[PBEsol] neodymium monotelluride (NdTe) (Fm-3m): ρ = 7.34 g/cm^3, ΔE vs. competing phases = -50 meV/atom, DOS at EF = 0.56 per eV per atom [experiment: density 7.4 g/cm³ (cubic, theoretical density)]
[r²SCAN] NaCaLuF6(11-21) (P3): surface energy per unit area = 0.81 J m⁻²